Calculations on electron-impact dissociative attachment of TaClBr2 gas forming TaBr2 and Cl⁻ with r2SCAN-D4//ωB97X-D3(BJ) (remark: not checked against measurements; a ground state's spin is unsure) yield a 0 K thermochemical threshold energy of 1.25 eV.

With CCSD(T)//ωB97X-D3(BJ), we obtain for the dissociative attachment process e + C2HF5 → H + C2F5⁻ in the gas phase (parent molecule: pentafluoroethane) (remark: not checked against measurements) a 0 K thermochemical threshold energy of 2.50 eV.

With r2SCAN-D4//ωB97X-D3(BJ), we obtain for the gas-phase dissociative electron attachment e⁻ + GaCl(NMe2)2 → GaCl(NMe2) + NMe2⁻ (remark: not checked against measurements) a 0 K thermochemical threshold energy of 2.42 eV.

Calculations on the gas-phase DEA process e⁻ + Si(SiH3) → Si + SiH3⁻ with PBE0-D3(BJ)//ωB97X-D3(BJ) (remark: not checked against measurements) yield a 0 K thermochemical threshold energy of 1.20 eV.

With CCSD(T)//ωB97X-D3(BJ), we obtain for the gas-phase dissociative ionization e⁻ + Ge(O)Me2 → Ge(O)Me⁺ + CH3 + 2 e⁻ (remark: not checked against measurements) a 0 K thermochemical threshold energy of 10.88 eV.

Calculations on the gas-phase dissociative electron attachment e⁻ + ZnEt(NEt2) → ZnEt⁻ + NEt2 with B2GP-PLYP-D3(BJ)//ωB97X-D3(BJ) (remark: not checked against measurements) yield a 0 K thermochemical threshold energy of 2.31 eV.

Calculations on the polar dissociation of an isolated TeF4 molecule to TeF3⁺ and F⁻ by electron impact with ωB97M-V//ωB97X-D3(BJ) (remark: not checked against measurements) yield a 0 K thermochemical threshold energy of 9.48 eV.

Calculations on the gas-phase electron-impact dissociative ionization e + GaCl(OH2) → GaCl⁺ + H2O + 2e with B2GP-PLYP-D3(BJ)//ωB97X-D3(BJ) (remark: not checked against measurements) yield a 0 K thermochemical threshold energy of 10.13 eV.